First-principles data

compound  symmetry  method  result  lab value
HfMoTc2  Fm-3m  r2SCAN  net spin moment 0.00 μB/atom  -
LuYGa6  P63/mmc  r2SCAN  ω_p,mid/ω_p,max (principal values) 0.86; fraction of incident solar radiation absorbed by a flat surface 28 %; light transmittance τ_v of a layer of thickness 200 nm under daylight illumination 0.00 %; quasi-static Q_LSPR (−ε_1/ε_2) at 555 nm 0.70; reflectance (555 nm) 73 %; difference in %R between polarizations (λ = 555 nm) 3 points  -
Ca4Mg3H14  P-62m  r2SCAN with independent particles and HSE06's gap  Abbe's number 19.6; variation of the optical absorption onset with polarisation 0.20 eV; IPA optical dielectric constant 3.78; theoretical maximum solar cell efficiency for a film 500 nm thick 0.0 %; α at λ = 589 nm 0.00 per μm  -
potassium scandium molybdate  P-3m1  r2SCAN  calculated band-gap energy 4.11 eV  -
bromellite (beryllium oxide)  -  a model fitted to full electron-phonon transport (PBEsol, on bands fitted to HSE06's, with spin-orbit coupling)  maximum p-type power factor (direction-averaged, from a model fitted to full matrix elements) 38 μW/(cm K²)  -
aluminum sulfide  P-3m1  HSE06+D3  calculated band-gap energy 1.79 eV  Al2S3 (α, P61): band gap 4.1 eV (300 K)
ordered Sr0.5Ca0.5Si2  P-3m1  r2SCAN  root-mean-square Fermi speed ⟨v_F²⟩^(1/2) 6.70 10⁵ m/s; a-axis plasma frequency 3.14 eV; ħω_p,b 3.14 eV; ω_p (E ∥ c) 2.33 eV  -
SrSmFeO4  I4mm  HSE06  mean atomic volume 13.0 Å³ per atom  -
La2Pd6Sb  C2/m  Ziman's formula (on r2SCAN's electron-phonon coupling, with PBEsol's spin-orbit correction)  r2SCAN phonon-limited temperature coefficient of resistivity α at 300 K with any correction for spin-orbit coupling 0.344 % per K  -
Sr2CuO2Br  R-3m  r2SCAN+U+rVV10  modulus of elasticity in shear 20 GPa; E-modulus 54 GPa  -
ordered PdIn0.5Al0.5  P4/mmm  r2SCAN  incompressibility 146 GPa  -
Sn3GeTe4  R3m  r2SCAN+rVV10 with the gap of HSE06, with independent particles  Im(ñ) of the film at 248 nm 2.04; index of refraction of the film at 248 nm 0.84  -